Computed values

compound  symmetry  system  functional  remark  ionisation energy [eV]  experimental value
ordered InAs0.5Sb0.5(11-20) surface  P3m1  4.4 Å thick film  r²SCAN  -  5.36  -
SSeSn  P21/m  two-dimensional (2D) nanosheet, 2-layer stack  PBE+D3  -  6.35  -
BaHfS3(11-20) surface  P3m1  4.4 Å thick film  PBE  -  5.39  -
AgCl  -  (001)-oriented film, with a thickness of about 11 Å  r2SCAN+D4  -  5.67  -
B3N2P(100) surface  Imm2  5.5 Å thick film  HSE06@PBE  -  6.53  -
CGeSi2(010) surface  Cm  3.4 Å thick film  optB88-vdW  -  4.89  -
Cl6GeZn  C2  two-dimensional (2D) nanosheet, 2-layer stack  rev-vdW-DF2  -  7.83  -
β-Ga2Se3  Cc  (010) surface, 11.7 Å film  PBEsol  -  5.40  -
PbCl2-type CaF2(010) surface  -  8.9 Å thick film  PBEsol+D3(BJ)  -  7.70  CaF2 (Fm-3m): ionisation energy = 11.96 eV (printed as work function, Fermi energy plus half the gap)
PbS  -  (001)-oriented film, with a thickness of about 12 Å  HSE06@PBE  -  4.62  -
ferroelectric LiNbO3(11-20) surface  -  5.1 Å thick film  PBE  -  6.40  -
HLiO  P4/nmm  two-dimensional (2D) nanosheet, 4-layer stack  r2SCAN+D3(BJ)  -  5.22  -
CuPt-type In0.5Al0.5P(11-20) surface  -  4.0 Å thick film  PBE  -  5.75  -
BiBrCdS2(100) surface  C2/m  19.9 Å thick film  PBEsol  -  4.93  -
GeSSe  P3m1  sheet, 1 layer  PBE+D3  doubtful  5.94  -
In2AlPSb2  Cm  (010) surface, 8.8 Å film  LDA  -  5.11  -
O2Sn(0001) surface  P3221  10.4 Å thick film  HSE06@PBE  -  8.71  O2Sn (P42/mnm): ionisation energy = 7.9 eV
ordered AlP0.75As0.25(11-20) surface  R3m  9.8 Å thick film  HSE06  -  6.04  -
InN  -  (11-20)-oriented film, t ≈ 7 Å, outermost In atoms replaced with Sc  RPBE  -  3.65  -
ordered Ge0.5Si0.5O2(010) surface  P21/c  6.6 Å thick film  PBE  -  8.45  -
YAlO3  -  (11-20) film, about 11 Å thick, with Se for the outermost O  HSE06@PBE  -  7.64  -
Al2GaP3(11-20) surface  P3m1  9.7 Å thick film  revPBE  -  5.44  -
ordered Sn0.5Si0.5O2(110) surface  I41/amd  7.0 Å thick film  PBE+D3(BJ)  -  7.85  -
SSeW  P-3m1  two-dimensional (2D) nanosheet, 2-layer stack  rev-vdW-DF2  -  4.79  -